Simulation summary

DFT-r2SCAN gives triclinic BaCaAs2O7 in P-1, no. 2 an α_e of 3.13, an e⁻ polaron binding energy of 140 meV, a m*_pol (electron) of 0.97 m_0, a hole Fröhlich coupling constant of 13.3 and an average LO phonon energy of 43 meV.